First-principles data

| Compound | Symmetry | System | Theory | Surface energy [J/m²] |
|---|---|---|---|---|
| (001)-oriented LiSnSbSe₃ surface | P2₁/c, monoclinic | - | r2SCAN+rVV10 | 0.2 |
| (101̄0)-oriented Ti₈Al₄CN₃ surface | P3̄m1, trigonal | - | DFT (r2SCAN) | 1.9 |
| (111)-oriented Li₄MgHg surface | P2₁/m, monoclinic | - | DFT (r2SCAN) | 0.6 |
| (211)-oriented PrNi₂Bi₂ surface | P4/nmm, tetragonal | without spin polarization | DFT (r2SCAN) | 0.7 |
| (311)-oriented HfPtZn₂ surface | Fm3̄m, cubic | - | DFT (r2SCAN) | 1.3 |
| (101̄0)-oriented Nb₄GaC₂ surface | P6₃/mmc, hexagonal | - | DFT (r2SCAN) | 2.4 |
| (010)-oriented InAl₂N₃ surface | Cmc2₁, orthorhombic | - | DFT-LDA | 2.1 |
| (100)-oriented layered perovskite Sr₂MoO₄ surface | I4/mmm, tetragonal | - | DFT (PBEsol) | 1.2 |
| CaAu6 | C2/c | (110) surface | DFT (r2SCAN) | 0.9 |
| (011̄3)-oriented SbTe₂ surface | P3̄m1, trigonal | - | r2SCAN+rVV10 | 0.3 |
| (110)-oriented K₂Ag₂SnTe₄ surface | Fmm2, orthorhombic | - | r2SCAN+rVV10 | 0.3 |
| Co2ZnSi | P4/mmm | (110) surface, no spin | DFT (PBEsol) | 2.2 |